Computed values

At the r2SCAN level, a neutral Zn vacancy defect (site 3 of 3) in KNaZn3O4 in Cm, monoclinic (27-atom cell, from the pure elements) shows a defect formation energy of 5.2 eV. According to r2SCAN, a neutral H interstitial defect in TiNb2WAl12 in Cmm2, orthorhombic (48-atom cell, from the pure elements) has a defect formation energy of 0.6 eV. According to PBEsol, a neutral Ir vacancy defect (next to 11 Ir and 1 Nb) in NbIr8 in I4/mmm, tetragonal (27-atom cell, Nb-rich) has a defect formation energy of 2.5 eV. At the optB88-vdW level, a neutral In vacancy in In2GaP2As in P-3m1 (24-atom cell, from the pure elements) (remark: doubtful: it includes the strain energy of another functional's geometry) shows a defect formation energy of 1.3 eV.